When CuFeSeS (space group Pmm2) is calculated with r2SCAN, the bulk modulus is 77 GPa.
When KIr3Te8 (space group P-1) is calculated with r2SCAN, the bulk modulus is 33 GPa.
When VFeRuAl (space group F-43m) is calculated with r2SCAN, the bulk modulus is 245 GPa.
We ran r2SCAN on rhombohedral indium monosulfide (space group R3m) and found that its bulk modulus is 22 GPa.
We ran r2SCAN on cubic LiCuTe (space group F-43m) and found that its bulk modulus is 49 GPa.
When Sn3Ge4Si (space group R3m) is calculated with r2SCAN+rVV10, the bulk modulus is 62 GPa.
When spinel Cu2GeO4 is calculated with r2SCAN+U, the bulk modulus is 122 GPa.
We ran r2SCAN on triclinic Tl2ZrTa2WO11 (space group P-1) and found that its bulk modulus is 169 GPa.
We ran r2SCAN+rVV10 on cubic Au3Ge5P6 (space group I-43m) and found that its bulk modulus is 87 GPa.
We ran r2SCAN+rVV10 on hexagonal In3Ta2O6 (space group P6_3/mcm) and found that its bulk modulus is 86 GPa.
We ran PBEsol on rhombohedral CuAl3Se (space group R-3m) and found that its bulk modulus is 36 GPa.
We ran r2SCAN on orthorhombic Zr4AlN2 (space group Cmcm) and found that its bulk modulus is 168 GPa.